Q: What does r2SCAN give for Re at the Σ11 (332) symmetric tilt grain boundary about [1-10] in bcc Mo (substituted for the most compressed Mo atom, one solute atom per 0.93 nm² of grain boundary) (remark: this method missed its lab check)?
A: The segregation energy ΔE_seg from a bulk Mo substitutional site (negative if bound) is -0.04 eV.